{"compound": "tetragonal (P42/nmc) HfO2 with Gd on 6.25% of the cation sites and compensating vacancies on 1.56% of the O sites", "system": "clamped to the polar phase's (001) plane at +2% biaxial strain, in its own lowest orientation, one quasi-random Hf30Gd2O63 cell", "method": "r2SCAN+rVV10", "remark": "the tetragonal cell is distorted, and is tetragonal only on average", "mean Bader charge of Gd [e]": 2.23}